trigonal Zn6MoNb2 (P3m1, No. 156) | r2SCAN | formation energy -0.19 eV/atom
monoclinic Pd6LaSi3 (P21/c, No. 14) | r2SCAN | calculated band gap 0.00 eV
Mn3Ir (I4/mmm), (114) surface | r2SCAN | surface energy 1.85 J/m2
AuCr2SbO4 (P3) | r²SCAN+U+rVV10 | volume 13.7 Å³/atom
tetragonal CuB2O4 (I41/amd, No. 141) | r²SCAN+U | formation energy -2.04 eV/atom
orthorhombic RaRbAs (Pnma, No. 62) | r2SCAN | volume 41.7 Å³/atom
monoclinic NbLi3O4 (C2/m, No. 12) | r2SCAN | formation energy -2.62 eV/atom
triclinic Bi3AlInCu3 (P-1, No. 2) | r²SCAN+rVV10 | volume 22.5 Å³/atom
rhombohedral Co3CuO4 (R-3m, No. 166) | r²SCAN+U | formation energy -1.07 eV/atom
rhombohedral InNi3IO8 (R-3m, No. 166) | r²SCAN+U | net magnetic moment 0.00 μB/atom
trigonal GaLi5S4 (P3121, No. 152), (10-12) surface | r2SCAN | surface energy 0.38 J/m2
tetragonal SnMn2NdSi (I4mm, No. 107), (112) surface | r2SCAN | surface energy 1.14 J/m2
orthorhombic YSrO2 (Pca21, No. 29) | r²SCAN+rVV10 | volume 20.8 Å³/atom
triclinic MoSeF7 (P-1, No. 2) | r²SCAN+U+rVV10 | net magnetic moment 0.00 μB/atom
rhombohedral MoMn3O6 (R-3, No. 148) | r²SCAN+U | volume 11.8 Å³/atom
triclinic Zr3ScN5 (P-1, No. 2) | r2SCAN | volume 13.1 Å³/atom